{"compound": "amorphous Ga-Zn-O with Ga:Zn = 1:1", "system": "O atom (bonded to 1 Ga and 2 Zn at 1.83 to 1.93 Å), defect-free quenched configuration #7", "method": "LAK on r2SCAN geometries", "remark": "such values missed their lab check; a learned potential made the glass", "oxygen-17 quadrupolar coupling C_Q [MHz]": 5.60}